Calculated properties

With optB88-vdW, we obtain for copper(II) hexafluorozirconate [I4/m] (remark: doubtful: the cells may differ in a second way, such as a distortion that only some of them made, so their differences needn't come from the stated change) a computed VBM–CBM gap of 0.00 eV.
With WC, we obtain for AlMn3Cr2 [P4/mmm] (10 GPa) a density of states within about 0.2 eV of the Fermi energy of 0.675 states/eV per atom.
Calculations on CH3N3O2Se [P-1] with HSE06+D3 (remark: doubtful) yield a m_h* (harmonic average over directions) of 3.711 m₀.
Calculations on rubidium germanium chloride [Amm2] with WC (remark: doubtful: it includes the strain energy of another functional's geometry) yield an E − E(R-3) of -57.59 meV per atom.
Calculations on tin carbide [R-3m] (in the GeC lattice) with TPSS yield a density of states within about 0.2 eV of the Fermi energy of 0.141 states/eV per atom.
Calculations on V2WCr2 [R-3m] with DFT-LDA yield a density of states within about 0.2 eV of the Fermi energy of 0.597 states/eV per atom.
With SG4, we obtain for NbCrMo2C2N2 [P-3m1] (+3% uniaxial strain along [11-20]) a density of states within about 0.4 eV of the Fermi energy of 0.427 states/eV per atom.
With HSE06+D3, we obtain for C5H5FIN [P2_1/m] (3 GPa) an effective mass of electrons of 1.24 m₀.